PbZnI4 (P3m1), -2.4% biaxial strain in the (0001) plane | PBE+D3(BJ) | hole mass (harmonic mean over directions) 0.820 m_e | energy relative to the unstrained cell 6.352 meV/atom | mean in-plane stress, positive in tension -1.207 GPa
Sr2TiSnO6 (P4/mmm), +1.12% shear strain between [001] and [100] | PBEsol (remark: doubtful) | hole mass (harmonic mean over directions) 1.107 m_e
PbSiN2 (P3m1) | PBE+D3(BJ) | hole mass (harmonic mean over directions) 0.437 m_e
InBN2 (P3m1) | LDA | hole mass (harmonic mean over directions) 0.446 m_e
demicheleite-(Br) (BiSBr) (Pnma), +3% biaxial strain in the (100) plane | GLLB-SC | hole mass (harmonic mean over directions) 0.995 m_e
Li3AlH6 (R-3), +3% uniaxial strain along [0001], other dimensions held | PBE+D3(BJ) | hole mass (harmonic mean over directions) 0.979 m_e
Sr3PCl3 (Pm-3m) | r2SCAN | hole mass (harmonic mean over directions) 0.444 m_e
Pb2HfSnO6 (P4/mmm), at 10 GPa | r2SCAN | hole mass (harmonic mean over directions) 0.505 m_e
SnSi3O8 (C2) | PBE+D3 (remark: doubtful) | hole mass (harmonic mean over directions) 4.229 m_e
ordered InSb0.25P0.75 (P-43m) | r²SCAN+D3(BJ)-ATM | hole mass (harmonic mean over directions) 0.101 m_e | shear modulus (Hill average) 30.27 GPa | Young's modulus (Hill average) 78.17 GPa | elastic constant C11 89.11 GPa | elastic constant C12 48.98 GPa
Mg5ZnS6 (C2/m), -1% uniaxial strain along [100] | WC (remark: doubtful) | hole mass (harmonic mean over directions) 0.532 m_e
BaTi2SnO6 (P4/mmm) | PBEsol (remark: doubtful) | hole mass (harmonic mean over directions) 0.824 m_e